- conversion of surface-bound CH3CH2OH to surface-bound CH2CH2OH and one H adatom on Mo(110) with acac preadsorbed at an areal density of 2.3 nm⁻², 1.75 nm² cell, acac: acetylacetonate: optB88-vdW//rev-vdW-DF2 (remark: the same calculation in rev-vdW-DF2 missed its lab check on clean surfaces' barriers; the layer has a lower arrangement that the search missed) reaction barrier measured from the adsorbed reactant 0.84 eV, E_a,rev (from separately adsorbed products) 0.82 eV